Simulation summary

When the reaction O-Hf(NEt2)3* + NH3 → O-Hf(NH2)(NEt2)2* + HNEt2 (co-reactant's ligand exchange; following O-H* + Hf(NEt2)4 → O-Hf(NEt2)3* + HNEt2; the grafted Hf is bonded to one O and one OH of the surface) on α-cristobalite SiO2(101) with 4.9 single Si-OH groups per nm² (A = 1.63 nm² per surface cell) is calculated with ωB97M-V//r2SCAN+rVV10 (remark: not checked against measurements), the adsorption energy before reaction, E(adsorbed) − E(separated) is -0.66 eV, the reaction energy with both reactants and products at infinite separation is 0.37 eV, the reaction energy at the most stable site found, from separated reactants to separated products is 0.03 eV, the reaction energy from separated reactants to adsorbed products, before desorption is -0.11 eV and the E_des (product) is 0.48 eV.
We ran LDA on polar o-ZrO2 with 6.25% of the cations replaced by Nd and 1.56% of the O sites left vacant as compensation (ε_biax = +2%, (001) film, one Zr30Nd2O63 SQS, monodomain, axes: 1 long, 3 along P (P = 0 in fluorite)) (remark: not checked against measurements) and found that its elastic stiffness C44 is 77 GPa, its elastic stiffness C55 is 67 GPa and its elastic stiffness C66 is 95 GPa.
We ran ωB97M-V/C-PCM//B3LYP-D4 on HF attack on SiH(NH2)2–NHSiH3 (molecular model of hydrogen-rich SiN_x or polysilazane) in water with cleavage of the Si–N bond (associative pathway, 3 additional explicit waters, etchant concentration 1 mol/L) (remark: this method missed its lab check; in ωB97M-V/SMD it lies below a neighboring minimum, so is no barrier from that side) and found that its Gibbs free energy change from the isolated reactants to the second transition state (hydrogen transfer) at 25 °C is -3.5 kJ mol⁻¹ and its TS4 Gibbs energy ΔG referenced to the separate reactants at 25 °C (transfer of hydrogen) is -20.4 kJ mol⁻¹.
We ran optB88-vdW//r2SCAN+rVV10 on the reaction O-H* + MoCp2H2 → O-MoH2(C5H5)* + CpH (MoCp2H2 = bis(cyclopentadienyl)dihydridomolybdenum) at a full inhibitor layer of acetic acid (bound by AcOH + OH* → C2H3O2* + H2O; 5.4 per nm²) on amorphous Al2O3 with 7.2×10¹⁴ OH/cm² (A = 1.11 nm² per cell) (remark: not checked against measurements; one patch of a glass that a learned potential made; the reference layer relaxed to a lower form; the slab has a lower form) and found that its energy of the transition state with respect to the separated reactants is 3.24 eV, its activation energy Ea referenced to the adsorbed state is 4.03 eV, its shift of the transition-state energy by the inhibitor, inhibited less uninhibited surface, each at its best site is 2.92 eV, its final-state energy with products adsorbed, relative to reactants at infinite separation is 1.83 eV and its reaction energy to the fully separated products, referenced to the separated reactants is 2.62 eV.
When the sublimation Cd2(S2CNEt2)4(s) → Cd2(S2CNEt2)4(g) (molecular crystal, space group P21/c, 2 formula units per primitive cell) is calculated with r2SCAN+rVV10//rev-vdW-DF2 (remark: the same calculation in rev-vdW-DF2 missed its lab check on differences between like compounds), the energy of sublimation in the static-lattice approximation is 257.0 kJ mol⁻¹ and the ΔH_subl at T = 298 K is 253.4 kJ mol⁻¹.
We ran transition-state theory on r2SCAN+rVV10 on the reaction HfCl4 → HfCl3* + Cl* at a full inhibitor layer of bis(dimethylamino)dimethylsilane (bound by SiMe2(NMe2)2 + H* → SiC4H12N* + C2H7N; 1.4 per nm²) on Cu2O(100) with 5.6 bridging OH per nm² (a model of copper's native oxide) (1.43 nm² cell, gas at 10 Pa) (remark: not checked against measurements; in the adsorbed product the ligand only bridges to the surface; no saddle was found; the product can fall back, so it assumes a further step that takes 1 s; the products lie above the transition state; with estimated vibrations) and found that its log10 of the site-normalized net reaction rate in s⁻¹ at 150 °C, with competing channels neglected is -2.5, its log10 of the site-normalized net reaction rate in s⁻¹ at 250 °C, with competing channels neglected is -1.8 and its log10 of the site-normalized net reaction rate in s⁻¹ at 350 °C, with competing channels neglected is -1.4.
We ran LAK + Boltzmann transport with a constant mean free path on Heusler PbPd2Y (No. 225) (structure optimized with r2SCAN) (remark: the same calculation in r2SCAN missed its lab check; the lattice has imaginary phonons at 295 K in one or more functionals) and found that its single-band carrier concentration at 295 K from the absolute value of the mean RH is 2.15 ×10²² cm⁻³ and its Hall mobility per nanometre of carrier mean free path (T = 295 K) is 2.16 cm²/(V s).
When an isolated pair of neutral Y and Hf atoms (lowest electronic state found, head-on collision, by centre-of-mass energy) is calculated with scalar-relativistic r2SCAN (remark: not checked against measurements), the distance of closest approach at 300 eV is 0.934 Å, the distance of closest approach at 1000 eV is 0.692 Å and the distance of closest approach at 3000 eV is 0.512 Å.
When the gas-phase dissociative electron attachment e⁻ + PGMEA → CH3OCH2C(CH3)OC(O)CH3 + H⁻ (parent molecule: 1-methoxy-2-propyl acetate) is calculated with B2GP-PLYP-D3(BJ)//ωB97X-D3(BJ) (remark: not checked against measurements), the 0 K thermochemical limit for the reaction is 3.60 eV.
We ran PBE0-D3(BJ) on the gas-phase reaction CoCl2(NHMe2) → CoCl2 + HNMe2 (remark: this method missed its lab check) and found that its BDE at 298 K is 122.7 kJ mol⁻¹ and its entropy of reaction, ΔS_rxn (T = 298 K, P = 1 bar) is 140 J/(mol K).
When the reaction SiH2Cl* → SiHCl* + H* (decomposition of an adsorbed fragment; the group's H moves to a surface Si atom that is three or more bonds from its site, and its Si atom bonds to a surface Si atom that is two bonds from its site) at the two atoms of one dimer (Si-SiH2Cl and Ge-Cl) on otherwise unpassivated Si(001)-(2×1) (A = 2.36 nm² per surface cell) is calculated with RPBE//r2SCAN+rVV10 (remark: not checked against measurements; a bare dimer is flat rather than buckled in some state), the E_rxn is -0.21 eV and the reaction energy to the product, at the best site found is -0.63 eV.
We ran r2SCAN+rVV10 on polar orthorhombic (Pca21) Hf0.5Zr0.5O2 with Mg on 3.12% of the cation sites and compensating vacancies on 1.56% of the O sites ((001) film at -2% biaxial strain, one quasi-random Zr16Hf15MgO63 cell) and found that its calculated density is 8.228 g/cm^3 and its effective phonon frequency of the polar modes is 322 cm⁻¹.
When the gas-phase DEA pathway of Fe(CO)4(PH3) with Fe(CO)3(PH3)⁻ as the ionic fragment and CO as the neutral fragment is calculated with B2GP-PLYP-D3(BJ)//ωB97X-D3(BJ) (remark: not checked against measurements; spin-contaminated), the 0 K thermochemical limit for the reaction is 0.23 eV.
We ran ωB97M-V/SMD//B3LYP-D4 with no outer waters on [Cu(C2H3O3)(H2O)4]⁺(aq) (octahedral, doublet, ligand bound by 1 alcohol OH and 1 carboxyl O, protonated at coordinated alcohol O; ligand, in any protonation state: glycolate) and found that its partial charge on Cu from IAO population analysis is 1.45 e, its intrinsic atomic orbital charge on the glycolate ligand is -0.73 e, its mean q_IAO per H₂O ligand is 0.07 e, its most positive IAO partial charge among the hydrogen atoms is 0.442 e and its electron spin population at the copper centre is 0.79.
We ran harmonic transition-state theory on r2SCAN+rVV10//rev-vdW-DF2 on the elementary step MoO(NH3)Cl2* → MoOCl2* + NH3* on the Mo/N termination of β-Mo2N(001) (remark: the same calculation in rev-vdW-DF2 missed its lab check on barriers; the program warned about an electronic state) and found that its log10 of the reverse rate constant in s⁻¹ at 300 °C, per site at unit coverages is 7.0.
We ran CCSD(T)//ωB97X-D3(BJ) on gaseous AlH2(SiH3) (name: dihydrido(silyl)aluminium) (remark: not checked against measurements) and found that its IE_v is 9.89 eV, its adiabatic ionization energy is 8.92 eV, its vertical electron affinity is 0.54 eV, its EA (adiabatic) is 0.82 eV and its anion VDE is 1.40 eV.